First-principles data

splitting of chemisorbed HCl into chlorine and hydrogen adatoms on Ru(0001) pre-covered by chlorine at 7.9 atoms/nm², lateral cell area: 1.02 nm²
functional: rev-vdW-DF2
remark: this method missed its lab check on clean surfaces' barriers
activation energy from the adsorbed reactant: 0.47 eV
activation barrier for the back reaction starting from separately adsorbed products: 0.66 eV
transition-state energy relative to the gas-phase reactant: 0.30 eV